{"formula": "CsNbTeO6", "sg": "P312", "xc": "G0W0 from r2SCAN (with r2SCAN's spin-orbit coupling added)", "calculated spin-orbit-corrected G0W0 minimum direct gap [eV]": 4.33, "calculated ΔEg (direct minus fundamental, SOC-corrected G0W0) [eV]": 0.00}
{"formula": "Ni3MnO6", "sg": "R3", "xc": "r2SCAN+U", "formation energy with respect to competing phases [meV atom⁻¹]": 26}
{"formula": "Tb2Ni2O7(110) surface", "sg": "Fd-3m", "case": "no spin", "xc": "DFT (r2SCAN)", "remark": "may be polar", "surface energy [J/m2]": 1.45}
{"formula": "Mg2SiS4", "sg": "Fd-3m", "xc": "r2SCAN+rVV10", "formation energy [eV/atom]": -1.21}
{"formula": "Y2RuCu(111) surface", "sg": "Fm-3m", "xc": "DFT (r2SCAN)", "surface energy [J/m2]": 1.30}
{"formula": "AgZn7Al7GeP8S8", "sg": "R3m", "xc": "r2SCANh", "calculated band gap [eV]": 1.59}
{"formula": "Pr3Tm2Ru2(111) surface", "sg": "C2/c", "xc": "DFT (r2SCAN)", "electron work function [eV]": 2.62}
{"formula": "Mg3W4(OH)S8Cl5", "sg": "P3", "xc": "DFT (r2SCAN)", "magnetic moment per atom [μB per atom]": 0.00}
{"formula": "Pt5Si3(101) surface", "sg": "Pbam", "xc": "DFT (r2SCAN)", "surface energy [J/m2]": 1.17}
{"formula": "GaSi2C4P(001) surface", "sg": "I-42m", "xc": "DFT (r2SCAN)", "surface energy [J/m2]": 2.31}
{"formula": "AgHgCdTe3(11-8) surface", "sg": "C2/m", "xc": "DFT (r2SCAN)", "electron work function [eV]": 5.19}
{"formula": "K12Hg2BiTe5", "sg": "R-3m", "xc": "r2SCAN+rVV10", "crystallographic density Dx [g/cm^3]": 3.44, "formation energy with respect to competing phases [meV atom⁻¹]": 10, "crystal binding energy relative to isolated atoms [eV/atom]": 2.37}